{"formula": "alpha-quartz SiO2", "sg": "P3221", "case": "vacancy of Si next to interstitial H, charge -1, atom: O with 1 H at 1.07 Å and 1 Si at 1.58 Å, 1.1 Å from the defect", "xc": "DFT (r2SCAN)", "ground-state Bader charge of O [e]": -1.54, "Bader charge difference Δq of O (defective minus pristine crystal) [e]": 0.08}
{"formula": "monoclinic HfO2", "case": "Va_O-Va_O associate, q = -2, 4-fold coordinated O site, host O–Hf bond lengths 2.14–2.25 Å", "xc": "DFT (r2SCAN)", "remark": "the ground state's spin is unsure; the vacancy's electrons may be shared out unevenly", "average Bader charge of 2 O atoms 3.3 Å from the defect center [e]": -1.31, "mean Bader charge on the 2 O atoms in the lower-valued of 2 groups at 3.9 Å from the defect centre [e]": -1.37, "q_Bader(O) at 3.9 Å from the defect centre (mean of 2 atoms, higher-valued of 2 distinct sets there) [e]": -1.29}